| formula | system | functional | remark | quadrupole coupling C_Q of ⁶⁷Zn [MHz] |
|---|---|---|---|---|
| amorphous gallium zinc oxide with an atomic Ga:Zn ratio of 1:5 | Zn atom (bonded to 4 O; 3.95 Å from the defect) at interstitial H (charge +1; as a hydroxyl; nearest metals Zn at 2.4 Å, Zn at 2.4 Å, Zn at 2.5 Å, Zn at 2.6 Å and Zn at 2.8 Å) | HSE06 on r2SCAN geometries | such values missed their lab check; a learned potential made the glass; includes a lasting rearrangement of the glass | 35.5 |